DFT results

r²SCAN run on Cl at the Σ19 (331)[1-10] symmetric tilt grain boundary in fcc Cu, substituted for Cu, areal solute concentration 3.59 atoms/nm² (remark: the solute changed the boundary's structure) finished: minimum Cl-Cu distance = 2.35 Å, nearest-neighbour Cl–Cl spacing (minimum) = 2.53 Å, Bader charge q_B of the Cl impurity = -0.52 e, normal expansion relative to the clean grain boundary = 0.32 Å